Compound & Symmetry & Case & Method & Remark & Result \\
\hline
gallium zinc oxide (amorphous, 1 Ga per 1 Zn) & - & Ga atom (with a share of the trapped electrons; neighbours O at 1.91, 1.92 and 1.99 Å; nearest metal Zn at 2.53 Å; 1.58 Å from the defect) at an O vacancy with one H 2.5 Å away (charge -1; as H on metal; the missing O was bonded to 1 Ga and 2 Zn; the metals nearest to the vacant site are Ga at 1.6 Å, Zn at 1.7 Å, Zn at 2.2 Å, Ga at 2.9 Å and Ga at 3.3 Å) & HSE06 on r²SCAN geometries & such values missed their lab check; a learned potential made the glass; metals trap two of the electrons & ⁷¹Ga quadrupole coupling constant (C_Q) 39.8 MHz; quadrupolar asymmetry 0.49 \\
Mo & Im-3m & Ta-C pair (Ta on Mo's site and interstitial C), 108-site supercell & RPBE on rescaled r²SCAN geometries & not checked against measurements & E_b of the most stable configuration found (E_b > 0 for attraction) 0.145 eV \\
bare AlN(10-10) & - & surface N atom (bonded to Al, and to C of the adsorbate; 1.9 Å above the adsorbate-free surface's top heavy atom) beside reacted W(CO)6 (split into C6O5W (on Al and N) and O (on Al)), coverage 1.08 per nm² & r²SCAN ΔSCF on r²SCAN+rVV10 geometries & its lab check passed, but had no case like this; other products may be lower & binding energy E_b of the nitrogen 1s level with respect to the vacuum level of the surface without adsorbates (calibrated to one measured line) 403.15 eV; nitrogen 1s core-electron binding energy shift (ΔCEBE) from the same level in the substrate 2.05 eV; initial-state contribution to the N 1s core-level shift relative to the substrate peak 1.81 eV; ΔBE_final(N 1s) vs. substrate peak 0.24 eV \\
alpha-quartz silica & P3_221 & V(O)-V(O) associate, total magnetization (μB): 0 for q = +2, 1 for q = +1 & r²SCAN & one charge is never the lowest (negative U); an unsure charge correction; the carrier changes its orbital on the way; such barriers missed their lab check, and real ones can be far lower & classical thermal barrier for hole capture from the 1D configuration-coordinate model, starting charge state +1 0.28 eV; Marcus activation energy for hole capture by the defect in charge state +1 0.15 eV \\
hydroxylated m-ZrO2(001) surface at a bridging OH coverage of 7.5 nm⁻² & - & band of the bend of OH bonded to two Zr (the highest in wavenumber of 3 such; 3 modes per cell) at the reacting site before the step O-H* + MoO2Cl2 → O-MoO2Cl* + HCl, cell area 1.1 nm² & rev-vdW-DF2 & not checked against measurements & infrared intensity I_⊥ (per cell, field perpendicular to the surface plane) 5.4 km/mol \\
Si–O bond cleavage in SiH2(GeH3)-OH (a cluster model of SiGe) by HF in aqueous solution & - & associative pathway, 3 additional explicit waters, etchant concentration 1 mol/L & ωB97M-V/C-PCM//B3LYP-D4 & this method missed its lab check & Gibbs free energy of the reactant complex relative to the separated reactants at 25 °C 24.8 kJ/mol; free energy of intermediate 1 (adduct) at 25 °C with respect to the separated reactants 67.3 kJ/mol; Gibbs free energy of the second intermediate (adduct) relative to the separated reactants at 25 °C 9.3 kJ/mol; G_rel of the product complex (25 °C, reference: infinitely separated reactants) 10.4 kJ/mol \\
acid-promoted Si-C bond cleavage of SiF3-C2H5 by H3O⁺ in aqueous solution, a cluster model for as-deposited and plasma-treated low-k dielectrics & - & associative pathway, 3 additional explicit waters, etchant concentration 1 mol/L & ωB97M-V/SMD//B3LYP-D4 & this method missed its lab check; in ωB97M-V/SMD it lies below a neighboring minimum, so is no barrier from that side; probably too high, as the hydronium must stay beside the bond & free energy of the Si–O bond-forming transition state TS1 relative to the isolated reactants at 25 °C 66.3 kJ/mol \\
the aqueous cleavage of the Si-N bond of Si(SiH3)(NH2)2-NHSiH3 (a cluster model of silicon-rich nitride) by HF & - & 3 further explicit waters, etchant at 1 mol/L, associative path & ωB97M-V/C-PCM//B3LYP-D4 & this method missed its lab check & free energy of the Si–F bond-forming transition state TS1 relative to the isolated reactants at 25 °C 13.2 kJ/mol \\
AuAl2 & Fm-3m & dissolved Ge, rich limits set by the pure elements or spontaneous vacancies, ignoring other compounds & RPBE on r²SCAN geometries & the same calculation in r2SCAN missed its lab check & equilibrium E_a for Al-vacancy-assisted diffusion from the ground-state site, Au-rich 1.47 eV; Al-rich equilibrium activation enthalpy of diffusion via V_Al, with its most stable site as the zero of energy 2.76 eV \\
Si(100)-(2×1), with one H on each dimer atom, after adding 2.5 HCl per nm² & - & one impact of a neutral 25 eV Ar atom, impacting along the normal, in-plane distances 0.89 Å from H (0.8 Å below the top) and 0.40 Å from Si (2.1 Å below the top), at 0 K, when the force on the projectile peaks & RPBE on r²SCAN geometries & not checked against measurements; one trajectory, not a mean & potential energy U, with U = 0 for the slab at rest and the projectile infinitely far away 12.12 eV \\
Ti(CH3CH(CH3)O)4/SiH3N(CH3)2 thermal ALD of TiSi2 on Si/Ti-terminated C54-TiSi2(131) (a < b < c setting) & - & doses: 10 Pa for 2 s then 100 Pa for 10 s, with 5 s purges & a mean-field microkinetic model on optB88-vdW//rev-vdW-DF2 (worse than guessing on published processes) & this model missed its lab check; growth from the precursor alone may be false; the model has no sink for the precursor's carbon, so any that stays limits growth; saturation is unsure, as dense layers rebuild the surface; no growth of TiSi2, with solid SiC favoured; that may be false, as this functional puts deposition too far uphill & net per-cycle Si growth at 100 °C 0.00 atoms/nm²; net per-cycle Ti growth at 100 °C 0.00 atoms/nm²; net per-cycle Si growth at 200 °C 0.00 atoms/nm²; net per-cycle Ti growth at 200 °C 0.00 atoms/nm²; net per-cycle Si growth at 300 °C 0.00 atoms/nm²; net per-cycle Ti growth at 300 °C 0.00 atoms/nm² \\
outward C diffusion at the (111) surface of ferromagnetic Ni & - & 2.1 C nm⁻², initial state: lowest-energy site 2.15–4.3 Å deep, final state: lowest-energy site ≤ 2.15 Å deep & rev-vdW-DF2 + harmonic transition-state theory & this method missed its lab check & common logarithm of the first-order rate constant (s⁻¹) at 200 °C -7.4; common logarithm of the first-order rate constant (s⁻¹) at 300 °C -3.9; common logarithm of the first-order rate constant (s⁻¹) at 400 °C -1.3 \\
wurtzite gallium nitride & P6_3mc & Zn(i) center, charge-neutral & HSE & - & zinc–gallium separation for the 2nd to 3rd closest neighbouring gallium atoms 2.36 Å; Zn–Ga stretching force constant for the 2nd to 3rd nearest Ga atoms 7.9 eV/Å²; Zn–Ga distance (4th to 5th nearest Ga atoms) 2.58 Å; Zn–Ga stretching force constant for the 4th to 5th nearest Ga atoms 3.8 eV/Å² \\
gaseous Ge(OH)(iPr-amd) & - & name: (N,N'-diisopropylacetamidinato)(hydroxo)germanium & PBE0-D3(BJ)//ωB97X-D3(BJ) & not checked against measurements; the ion is at best metastable & vertical electron detachment energy of the rearranged anion 1.09 eV \\
α-AlF3(11-20) & - & ligand transfer F* + B(CH3)3 → CH3* + BF(CH3)2, which hands CH3 to a top Al atom (originally bonded to 5 F), 1.39 nm² cell & transition-state theory on RPBE//r²SCAN+rVV10 & r2SCAN+rVV10 missed its lab check on barriers & log10 r (r in s⁻¹ per free site) from the gas phase at 1 Torr, 150 °C -9.8; log10 r (r in s⁻¹ per free site) from the gas phase at 1 Torr, 250 °C -8.0; log10 r (r in s⁻¹ per free site) from the gas phase at 1 Torr, 350 °C -6.7 \\
cubic yttrium oxide & - & Ge(Y)-Si(Y) associate, charge -2, on the Y site with 6 O at 2.25 to 2.33 Å, atom: O with 1 Si at 1.65 Å and 2 Y at 2.41 Å, 1.7 Å from the defect & r²SCAN ΔSCF & such values missed their lab check & O 1s binding energy shift with respect to the pristine bulk -0.02 eV; O 1s initial-state CLS vs. defect-free bulk -0.20 eV; final-state term of the O 1s CLS (referenced to the defect-free bulk) 0.18 eV \\
indium zinc oxide (amorphous, 1 In per 5 Zn) & - & H atom (neighbours Zn at 1.69 Å (which has 3 O), Zn at 1.76 Å (4 O); nearest O at 2.41 and 2.55 Å) at an O vacancy with one H 2.7 Å away (charge 0; as H on metal; the missing O was bonded to 1 In and 2 Zn; the metals nearest to the vacant site are In at 1.7 Å, Zn at 2.2 Å, Zn at 2.5 Å, Zn at 2.6 Å and Zn at 3.1 Å) & LAK on r²SCAN geometries & not checked against measurements; a learned potential made the glass; this form is never the stable one in HSE06 & isotropic ¹H HFCC 59.5 MHz; ¹H hyperfine coupling tensor principal component (smallest in magnitude) 58.0 MHz; principal value of A(¹H) with the second-largest magnitude 58.4 MHz; largest-magnitude principal value of the ¹H hyperfine tensor 62.2 MHz \\
hydroxylated β-Ga2O3(010), with 5.8 terminal OH and 5.8 bridging OH per nm² & - & reaction O-H* + Ta(NMe2)5 → O-Ta(NMe2)4* + HNMe2 (first ligand exchange), 1.37 nm² cell & r²SCAN+rVV10 & not checked against measurements; other bonds change too & reaction energy with both reactants and products at infinite separation -0.86 eV; ΔE_rxn from the separated reactants to the adsorbed products, prior to desorption -1.39 eV; desorption energy of the gas-phase product 0.53 eV \\
amorphous In-Zn oxide (In:Zn = 1:2) & - & Zn atom (bonded to 4 O; 2.34 Å from the defect) at interstitial H (charge +1; as a hydroxyl; nearest metals Zn at 2.3 Å, Zn at 2.4 Å, In at 2.5 Å, Zn at 2.5 Å and Zn at 2.6 Å) & HSE06 on r²SCAN geometries & such values missed their lab check; a learned potential made the glass & C_Q (e²qQ/h) of ⁶⁷Zn -13.6 MHz \\
insertion channel of the gas-phase SiF2 + MoI4 reaction leading to Mo(SiF2I)I3 & - & - & PBE0-D3(BJ)//ωB97X-D3(BJ) & the same calculation in ωB97M-V missed its lab check on transition metals' reaction enthalpies & enthalpy of reaction at 298 K -132.1 kJ/mol \\
acetic acid adsorbed on bare β-Si3N4(10-10) & - & coverage 0.76 per nm², reacted: split into C2H3O2 (on Si) and H (on N), 1 O-H bond opened & r²SCAN+rVV10 & not checked against measurements; other products may be lower & E_ads for reactive adsorption from the gas phase (negative if exothermic) -5.72 eV \\
a-Nb2O5 & - & reaction Nb-O + CH3OH → Nb-OCH3 + H-O of one molecule with one Nb-O bond, one scissile bond of 3.39 Å selected for a low-lying transition state, with 5 O around the target Nb and 2 Nb around the leaving O, whose other bonds are at 113° and 134° to it & PBE0-D3(BJ) on r²SCAN+rVV10 geometries & barely checked against measurements; a learned potential made the glass; other bonds change too; probably about 0.2 eV too low, to judge by coupled cluster on molecules; the search is unsure in glasses with a metal; the attacked bond doesn't fully break; counted from a lower form of the glass & transition state energy E_TS (referenced to the free gas and pristine glass) -0.38 eV \\
monoclinic (P21/c) ZrO2 with Al on 12.5% of the cation sites and compensating vacancies on 3.12% of the O sites & - & clamped to the polar phase's (001) plane at 0% biaxial strain, in its own lowest orientation, one quasi-random Zr28Al4O62 cell & r²SCAN+rVV10 & - & V per cation 34.12 Å^3; average in-plane stress (positive = tensile, negative = compressive) 0.7 GPa \\
monoclinic hafnium oxide & P2_1/c & Sc(Hf)-Li(i) associate, lowest-energy configuration for each charge state & HSE & not checked against measurements & trace of the relaxation volume tensor for q = +1, E_F at the VBM 2.0 Å^3; Ω_rel for q = +1 with E_F at the conduction-band minimum 2.0 Å^3 \\